Q: What does r2SCAN+rVV10 give for the reaction O-H* + SnEt4 → O-SnEt3* + C2H6 (first ligand exchange) on OH-terminated α-cristobalite SiO2(101) with 4.9 OH nm⁻² as single silanols (cell area 1.63 nm²) (remark: not checked against measurements)?
A: The adsorption energy before reaction (negative if bound) is -0.70 eV, the reaction energy (from the separated reactants to the separated products) is -1.45 eV, the reaction energy (from the separated reactants to the separated products, at the best site found) is -1.51 eV, the reaction energy (from the separated reactants to the adsorbed products, before desorption) is -1.76 eV and the desorption energy of the gaseous product is 0.31 eV.